Calculated properties

Calculations on the Hf2TiCN2 (10-10) surface (space group P-3m1, No. 164) (film thickness 8.3 Å) with GGA-PBE yield a surface formation energy of 2.73 J m-2. Calculations on the Ti3Nb3Bi2 (10-10) surface (space group R32, No. 155) (film thickness 6.5 Å) with SevenNet-0 (machine-learned potential) yield a surface formation energy of 1.39 J m-2. Calculations on the (001) surface of ZrTiO4 (space group P21) (5.1 Å film) with vdW-DF-C09 (remark: doubtful: it includes the strain energy of another functional's geometry) yield a surface formation energy of 2.58 J m-2. Calculations on the h-BN-type MgO (11-20) surface (film thickness 10.5 Å) with rigid-ion Morse (force field) yield a surface formation energy of 1.17 J m-2. In experiments on MgO (Fm-3m), the mean surface energy is 1 J/m² (298 K, in vacuum). With WC, we obtain for the TaNbP2 (0 1 0) surface (space group Pc, No. 7) (film thickness 4.7 Å) (remark: doubtful: it includes the strain energy of another functional's geometry) a surface formation energy of 2.34 J m-2. With PW91, we obtain for the cristobalite-type GeO2 (0 0 1) surface (space group P4_12_12, No. 92) (film thickness 11.0 Å) (remark: doubtful: it includes the strain energy of another functional's geometry) a surface formation energy of 1.39 J m-2. With PBE+D3, we obtain for the Hg2ZnTe3 (0 1 0) surface (space group Imm2, No. 44) (film thickness 13.8 Å) a surface formation energy of 0.34 J m-2. Calculations on the (010) surface of Al2AsN (space group Cm) (5.4 Å film) with r²SCAN yield a surface formation energy of 0.69 J m-2. With GGA-PBEsol, we obtain for the MgCdZn2O4 (11-20) surface (space group P3m1, No. 156) (film thickness 5.0 Å) a surface formation energy of 1.01 J m-2. With GGA-PBE, we obtain for the PtPdSi (0 1 0) surface (space group C2/m, No. 12) (film thickness 3.9 Å) (remark: doubtful: it includes the strain energy of another functional's geometry) a surface formation energy of 1.32 J m-2. Calculations on the KVSe2 (0 0 1) surface (space group C2/c, No. 15) (film thickness 10.4 Å) with GGA-PBE (remark: doubtful: it includes the strain energy of another functional's geometry) yield a surface formation energy of 0.68 J m-2. With AM05, we obtain for the NiPt (11-20) surface (space group P-6m2, No. 187) (film thickness 8.0 Å) (remark: doubtful: it includes the strain energy of another functional's geometry) a surface formation energy of 2.58 J m-2. Calculations on the Ga3P2As (11-20) surface (space group P3m1, No. 156) (film thickness 3.9 Å) with r²SCAN (remark: doubtful: it includes the strain energy of another functional's geometry) yield a surface formation energy of 0.65 J m-2. With GGA-PBEsol, we obtain for the Nb2TaCN2 (1 1 0) surface (space group I4mm, No. 107) (film thickness 4.4 Å) a surface formation energy of 1.46 J m-2. Calculations on the NiFe (10-10) surface (space group R-3m, No. 166) (film thickness 5.7 Å) with LDA (remark: doubtful: it includes the strain energy of another functional's geometry) yield a surface formation energy of 3.00 J m-2. Calculations on the TiMoCo (0 1 0) surface (space group Ima2, No. 46) (film thickness 5.8 Å) with EAM (force field) yield a surface formation energy of 2.05 J m-2.